Task: estimate the DFT-PBEsol result for GeNbCSn (space group P3m1).
Answer: formation energy 0.63 eV/atom

Task: estimate the PET-OMat-S (machine-learned potential) result for ordered PdSi0.5Ge0.5 (space group #26) (1:1 superlattice).
Answer: formation energy -0.47 eV/atom

Task: estimate the DFT-PBE result for As2 Ba1 Ni1 Pd1 (space group #11) (1:1 superlattice).
Answer: formation energy -0.70 eV/atom

Q: What does SevenNet-0 (machine-learned potential) give for ordered Mg0.5Zn0.5O (space group #156)?
A: The formation energy is -2.07 eV/atom.

Task: estimate the PET-OMAD-S (machine-learned potential) result for C1 Hf1 Mo1 N1 (space group #164) (4:4 superlattice).
Answer: formation energy -0.59 eV/atom

Q: What does DFT-r2SCAN give for Fe1 Ru1 Sc1 Ta1 (space group #99) (remark: doubtful: it includes the strain energy of another functional's geometry)?
A: The formation energy is -0.33 eV/atom.

Q: What does LAK give for ordered Cs0.5K0.5SnI3 (space group #123) (2:2 superlattice) (remark: doubtful: it includes the strain energy of another functional's geometry)?
A: The formation energy is -1.10 eV/atom.

Task: estimate the LAK result for Hg1 Mg2 Pt2 Si2 Tl1 (space group #156) (1:1 superlattice) (remark: doubtful: it includes the strain energy of another functional's geometry).
Answer: formation energy -0.24 eV/atom

Q: What does revPBE give for As1 B2 Sb1 (space group #160) (remark: doubtful: it includes the strain energy of another functional's geometry)?
A: The formation energy is 0.26 eV/atom.

Q: What does MACE-MPA-0 (machine-learned potential) give for Li2CuSb (space group F-43m)?
A: The formation energy is -0.42 eV/atom.

Q: What does BLYP give for ordered Ru2ZnSn0.5Ge0.5 (space group #123) (1:1 superlattice)?
A: The formation energy is 0.10 eV/atom.

Q: What does DFT-PBEsol give for Al1 As2 B1 (space group #156)?
A: The formation energy is 0.02 eV/atom.